First-principles data

Calculations on a neutral Te monovacancy in rhombohedral In4TeSe2S (No. 160) (32-atom cell, from the pure elements) with PBE+D3 (remark: doubtful: it includes the strain energy of another functional's geometry) yield a defect formation enthalpy ΔHf of 1.39 eV.
With PBEsol, we obtain for a Ta-for-Sn substitution in monoclinic SnGe2O6 (No. 5) (1 in 4) a theoretical largest energy gap near the Fermi level of 2.650 eV and a theoretical energy gap between occupied and unoccupied states of 0.000 eV.
Calculations on a (110)-oriented zincblende GaN surface (No. 216) (20.7 Å film) with HSE06@PBE yield an EA of 3.81 eV. Experiment gives GaN (P63mc) an electron affinity of 4.11 eV.
Calculations on a (100)-oriented tetragonal SiO2 surface (No. 141) (5.3 Å film) with SevenNet-l3i5 (machine-learned potential) yield a surface energy γ of 1.00 J/m2. When SiO2 (phase not stated) is measured, the mean surface energy is 0.3 J/m².